Q: What does GGA-PBEsol give for Zr2TiPt2NiGe3 [Imm2]?
A: The volume is 18 Å^3/atom.

Q: What does GGA-PBEsol give for Ca2NiSi3 [P-62m]?
A: The volume is 19 Å^3/atom.

Task: estimate the r²SCAN result for La2Ni2In [P4/mbm].
Answer: volume 23 Å^3/atom

Q: What does HSE06+D3 give for Ba3PbO4 [Amm2]?
A: The volume is 20 Å^3/atom.